DFT results

[PBEsol ΔSCF on r²SCAN+rVV10 geometries] α-cristobalite SiO2 (101) with a trimethylsiloxy grafting density of 2.4 nm⁻² and a surface OH density of 2.4 nm⁻², Nb atom (bonded to 5 Cl, and to O of the surface) of intact adsorbed NbCl5, coverage 0.61 per nm² (remark: its lab check passed, but had no case like this; one of several forms of this termination; its calibration, in a metal, may not carry over; less sure, as electrons probably drifted into a level that the hole pulls down; less sure for a transition metal in a compound): core-level Nb 3d5/2 binding energy (from the vacuum level of the adsorbate-free surface, calibrated to one measured line) = 212.34 eV